When Ag3(SO4)F in P-43m, cubic is calculated with r2SCAN + spin-orbit coupling (remark: The undoped crystal's own electrons and holes change the coefficient by 10 μV/K or more up to 10¹⁸ per cm³ at 900 K, and the second set's often at heavier doping and lower temperature too. Those values hang on the gap, and on giving electrons and holes the same relaxation time. r2SCAN usually makes a gap too narrow. HSE06 gives these bands a gap of 2.55 eV), the undoped Seebeck coefficient (900 K) is -493 μV/K.
When BaSr11Al4O16F4 in P422, tetragonal (at 300 K) is calculated with DFT (r2SCAN), the lattice thermal conductivity within one 100 nm grain (a) is 1.6 W/(m K), the lattice thermal conductivity within one 100 nm grain (b) is 1.6 W/(m K) and the lattice thermal conductivity within one 100 nm grain (c) is 1.3 W/(m K).
When Ag6CoF12 in P-1, triclinic is calculated with r2SCAN+U, the mean phonon frequency (Ag) is 111 cm-1, the mean phonon frequency (Co) is 267 cm-1 and the mean phonon frequency (F) is 222 cm-1.
We ran r2SCAN+rVV10 on Pb2PdBr6 in P2_1/c, monoclinic and found that its mean on site force constant (Pb) is 44 N/m, its mean on site force constant (Pd) is 182 N/m and its mean on site force constant (Br) is 63 N/m.
When Al6Ge5 in R-3c, rhombohedral is calculated with DFT (r2SCAN), the Frohlich mass (hole) is 0.47 m_e and the Frohlich mass (electron) is 0.23 m_e.
We ran HSE06 + spin-orbit coupling on n-type conduction in Zn3BeO4 in Pmn2_1, orthorhombic and found that its Seebeck coefficient at 900 K (doping 1e+18 per cm³) is -492 μV/K, its Seebeck coefficient at 900 K (doping 1e+19 per cm³) is -296 μV/K and its Seebeck coefficient at 900 K (doping 1e+20 per cm³) is -124 μV/K.
We ran HSE06 + spin-orbit coupling on n-type conduction in strontium monofluorophosphate in P2_1/c, monoclinic and found that its highest power factor over relaxation time (300 K) is 2.9 ×10¹⁰ W/(m K² s), its highest power factor over relaxation time (600 K) is 8.1 ×10¹⁰ W/(m K² s) and its highest power factor over relaxation time (900 K) is 15 ×10¹⁰ W/(m K² s).
We ran HSE06 + spin-orbit coupling on electrons in AgGaTeS in Cc and found that its Seebeck coefficient at 900 K (doping 1e+18 per cm³) is -398 μV/K, its Seebeck coefficient at 900 K (doping 1e+19 per cm³) is -210 μV/K and its Seebeck coefficient at 900 K (doping 1e+20 per cm³) is -78 μV/K.
We ran DFT (r2SCAN) on Ca2MgPtO6 in P2_1/c, monoclinic and found that its mean on site force constant (Ca) is 106 N/m, its mean on site force constant (Mg) is 156 N/m, its mean on site force constant (Pt) is 758 N/m and its mean on site force constant (O) is 185 N/m.
We ran r2SCAN+rVV10 on Cs6K3AlSb4 in P63/mmc (at 300 K) and found that its frequency below which heat is carried in 100 nm grains (50%) is 26 cm-1 and its frequency below which heat is carried in 100 nm grains (90%) is 71 cm-1.
When BaIn2 in Imma, orthorhombic is calculated with DFT (r2SCAN), the vibrational free energy (50 K) is 15 meV/atom, the vibrational free energy (100 K) is 6 meV/atom, the vibrational free energy (200 K) is -26 meV/atom, the vibrational free energy (298 K) is -70 meV/atom, the vibrational free energy (600 K) is -251 meV/atom and the vibrational free energy (1000 K) is -550 meV/atom.
We ran DFT (r2SCAN) on TeO3 in Pnma and found that its rms displacement at 298 K (Te, a) is 0.048 Å, its rms displacement at 298 K (Te, b) is 0.048 Å, its rms displacement at 298 K (Te, c) is 0.048 Å, its rms displacement at 298 K (O, a) is 0.078 Å, its rms displacement at 298 K (O, b) is 0.074 Å and its rms displacement at 298 K (O, c) is 0.073 Å.
We ran r2SCAN + spin-orbit coupling on Ge3Te2Se in C2/m, monoclinic (remark: The undoped crystal's own electrons and holes change the coefficient by 10 μV/K or more up to 10¹⁸ per cm³ at 300 K, up to 10¹⁹ at 600 K and up to 10²⁰ at 900 K, and the second set's often at heavier doping and lower temperature too. Those values hang on the gap, and on giving electrons and holes the same relaxation time. r2SCAN usually makes a gap too narrow. HSE06 gives these bands a gap of 0.31 eV) and found that its undoped conductivity over relaxation time (300 K) is 0.42 ×10¹⁸ per Ω m s, its undoped conductivity over relaxation time (600 K) is 3.0 ×10¹⁸ per Ω m s and its undoped conductivity over relaxation time (900 K) is 9.1 ×10¹⁸ per Ω m s.
When chromic fluoride in R-3c, rhombohedral is calculated with r2SCAN+U, the isochoric specific heat at 298 K is 0.722 J/(g K).
We ran DFT (r2SCAN) on alpha-ditantalum carbide (at 300 K) and found that its median free path (heat carriers) is 400 nm, its median speed (heat carriers) is 1.9 km/s and its median lifetime (heat carriers) is 110 ps.
We ran DFT (r2SCAN) on KAuO in I4/mmm, tetragonal and found that its rms displacement along one axis at 0 K (K) is 0.060 Å, its rms displacement along one axis at 0 K (Au) is 0.037 Å and its rms displacement along one axis at 0 K (O) is 0.060 Å.
When zinc molybdenum oxide in P2_1/c, monoclinic is calculated with DFT (r2SCAN), the rms displacement along one axis at 0 K (Zn) is 0.045 Å, the rms displacement along one axis at 0 K (Mo) is 0.037 Å and the rms displacement along one axis at 0 K (O) is 0.066 Å.
When Li3Nb4O12 in P1 is calculated with DFT (r2SCAN) (remark: has imaginary modes), the most imaginary phonon frequency is -29 cm-1.
When CsTlO2 in R-3m (at 300 K) is calculated with DFT (r2SCAN), the frequency below which heat is carried in 100 nm grains (50%) is 72 cm-1 and the frequency below which heat is carried in 100 nm grains (90%) is 200 cm-1.
We ran HSE06 + spin-orbit coupling on n-type conduction in CdZn4Te4Se in Imm2, orthorhombic and found that its highest power factor over relaxation time (with a coefficient of at least 100 microvolt per K, 600 K) is 3.7 ×10¹⁰ W/(m K² s) and its highest power factor over relaxation time (with a coefficient of at least 100 microvolt per K, 900 K) is 7.2 ×10¹⁰ W/(m K² s).
We ran r2SCAN + spin-orbit coupling on holes in monticellite (CaMgSiO4) in Pnma and found that its Seebeck coefficient at 600 K (doping 1e+18 per cm³) is 832 μV/K, its Seebeck coefficient at 600 K (doping 1e+19 per cm³) is 634 μV/K, its Seebeck coefficient at 600 K (doping 1e+20 per cm³) is 436 μV/K and its Seebeck coefficient at 600 K (doping 1e+21 per cm³) is 242 μV/K.
When silicon monoselenide in Cmc2_1, orthorhombic (at 600 K) is calculated with r2SCAN+rVV10, the frequency below which heat is carried in 100 nm grains (50%) is 97 cm-1 and the frequency below which heat is carried in 100 nm grains (90%) is 281 cm-1.
When MgCdSe2 in R3m (at 300 K) is calculated with r2SCAN+rVV10, the cubic forces at classical thermal displacements percent of harmonic is 24, the four phonon percent of heat carrying phonons scattering is 21 and the tunnelling percent of conductivity is 1.
We ran DFT (r2SCAN) on MgHgS2 in Cm, monoclinic and found that its isochoric specific heat at 298 K is 0.314 J/(g K).